Q: What does r2SCAN give for Cl-decorated O vacancy near the interface of amorphous SiO2 on amorphous InGaZnO4 (5.6 Å into the amorphous SiO2 from interface 1) (remark: one site in one model; shallow levels aren't counted)?
A: The q for E_VBM ≤ EF ≤ E_CBM in a-InGaZnO4 is 1 e.